When MoF5 adsorbed on Mo(110) precovered with 14.3 Zn per nm² (1.12 nm² cell) is calculated with rev-vdW-DF2, the q_Bader(ads) is -1.39 e, the work function shift upon adsorption is 0.74 eV and the ω_max of the adsorbate (harmonic) is 649 cm^-1.
When CH3CH(CH3)OH adsorbed on the Rh(111) surface with 1.9 preadsorbed Cp ligands per nm² (slab area 1.57 × 10⁻¹⁴ cm² per cell) is calculated with rev-vdW-DF2, the q_Bader(ads) is -0.01 e, the work function shift upon adsorption is -0.24 eV and the ω_max of the adsorbate (harmonic) is 3359 cm^-1.
We ran rev-vdW-DF2 on Ni(cyclo[CCHCHCHCH])(NO) adsorbate on the Al-terminated NiAl(100) slab (remark: an adsorbate's ring lies on the surface, and has nearly left its metal; some starts fell apart, so it may be short-lived) and found that its q_Bader(ads) is -3.35 e, its ΔΦ_ads at an area of 1.0 nm² per adsorbate is 0.13 eV and its ω_max of the adsorbate (harmonic) is 3113 cm^-1.
We ran rev-vdW-DF2 on CH3C(CH)CH3 on the Mo/Si-terminated (110) surface of tetragonal MoSi2 and found that its q_Bader(ads) is -1.56 e, its ΔΦ_ads at an area of 1.25 nm² per adsorbate is -0.26 eV and its ω_max of the adsorbate (harmonic) is 2980 cm^-1.
When COOH on Ru(0001) + 3.1 Me-amd/nm² precoverage (1.59 nm² cell, Me-amd: N,N'-dimethylacetamidinate) is calculated with rev-vdW-DF2, the q_Bader(ads) is -0.53 e, the work function shift upon adsorption is 0.14 eV and the ω_max of the adsorbate (harmonic) is 3472 cm^-1.
When AlCl3 adsorbed on Al-terminated γ-TiAl(110) precovered with 4.4 N(CH3)2 per nm² (1.37 nm² cell) is calculated with rev-vdW-DF2 (remark: the surface itself rearranges; the layer rearranges into a higher form than its reference, and a lower one may exist), the q_Bader(ads) is -0.08 e, the work function shift upon adsorption is 0.63 eV and the ω_max of the adsorbate (harmonic) is 507 cm^-1.
We ran rev-vdW-DF2 on ScCp2Cl adsorbed on Al/Sc-terminated Al3Sc(111) precovered with 5.4 C2H5 per nm² (slab area 2.03 × 10⁻¹⁴ cm² per cell) and found that its q_Bader(ads) is -0.02 e, its work function shift upon adsorption is 0.22 eV and its ω_max of the adsorbate (harmonic) is 3155 cm^-1.
We ran rev-vdW-DF2 on incoming N atom adsorbed on Ir(111) with 3.9 N per nm² already on the surface (slab area 1.03 × 10⁻¹⁴ cm² per cell) and found that its q_Bader(ads) is -0.70 e, its work function shift upon adsorption is 0.12 eV and its ω_max of the adsorbate (harmonic) is 582 cm^-1.
We ran r2SCAN+rVV10 on adsorbed WCl5 on Si(111):CH3 with every surface Si site bearing one CH3 (0.87 intact molecules per nm²) (remark: the gap nearly closes, so it's sensitive to the cell and method) and found that its total Bader charge summed over the adsorbate atoms, net of nuclear charge is -0.30 e, its ΔE_vac on adsorption is 1.23 eV and its adsorbate spin magnetic moment from Hirshfeld partitioning (absolute value) is 1.31 μ_B.
When CoCl2* on Al/Co-terminated CoAl(110) precovered with 3.3 CH3CH(CH2)CH3/nm² (slab area 0.91 × 10⁻¹⁴ cm² per cell) is calculated with rev-vdW-DF2, the q_Bader(ads) is -1.02 e, the work function shift upon adsorption is 0.77 eV and the ω_max of the adsorbate (harmonic) is 369 cm^-1.
When Pt(111) with adsorbed N2 and no other surface species or termination layer (0.94 intact molecules per nm²) is calculated with r2SCAN+rVV10, the total Bader charge summed over the adsorbate atoms, net of nuclear charge is -0.08 e and the Δφ upon adsorption is -0.21 eV.
When SF6 adsorbate on the clean (110) face of rutile-structured SnO2 (0.78 intact molecules per nm²) is calculated with r2SCAN+rVV10, the total Bader charge summed over the adsorbate atoms, net of nuclear charge is -0.01 e and the ΔE_vac on adsorption is -0.48 eV.
We ran rev-vdW-DF2 on F on RuAl(100), Al-terminated and precovered with 14.9 F adatoms/nm² (slab area 1.07 × 10⁻¹⁴ cm² per cell) (remark: the surface itself rearranges; the layer rearranges into a higher form than its reference, and a lower one may exist) and found that its q_Bader(ads) is -0.91 e, its work function shift upon adsorption is -0.21 eV and its ω_max of the adsorbate (harmonic) is 386 cm^-1.
When dicobalt hexacarbonyl tert-butylacetylene adsorbed on GaN(0001), with OH on three in four of the top Ga atoms and H2O on the rest (0.95 intact molecules per nm²) is calculated with r2SCAN+rVV10 (remark: the slab has an unscreened polarization field; the surface is metastable, as it has a lower form), the total Bader charge summed over the adsorbate atoms, net of nuclear charge is -0.01 e and the ΔE_vac on adsorption is 0.19 eV.
When atomic N adsorbed on bare zinc-blende ZnS(110) (surface coverage 0.82 /nm²) is calculated with r2SCAN+rVV10 (remark: a bond of the surface opens), the total Bader charge summed over the adsorbate atoms, net of nuclear charge is -1.30 e, the ΔE_vac on adsorption is -0.01 eV and the adsorbate spin magnetic moment from Hirshfeld partitioning (absolute value) is 0.48 μ_B.